Computed values

Formula & Space group & Case & Functional & Result \\
\hline
beta-Si$_{3}$N$_{4}$ & - & (C$_\text{Si}$ + P$_\text{Si}$) complex, charge state -1, C1 symmetry & PBEsol at r2SCAN's lattice & length of the shortest P–N bond at the defect center 1.546 Å; average C–N bond length over 3 bonds to the defect C 1.500 Å \\
α-quartz SiO$_{2}$ & - & (N$_\text{O}$ + P$_\text{Si}$) complex, charge state 0, C1 symmetry & HSE06 at r2SCAN's lattice & d(P–N) at the defect 1.514 Å \\
HfSiO$_{4}$ & No. 141 & (N$_\text{O}$ + P$_\text{Si}$) complex, charge state -2, Cs symmetry & PBEsol at r2SCAN's lattice & d(P–N) at the defect 1.573 Å \\
wurtzite GaN & No. 186 & (Ca$_\text{Ga}$ + P$_\text{N}$) complex, charge state +1, C1 symmetry & HSE06 at r2SCAN's lattice & d(P–N) at the defect 1.806 Å \\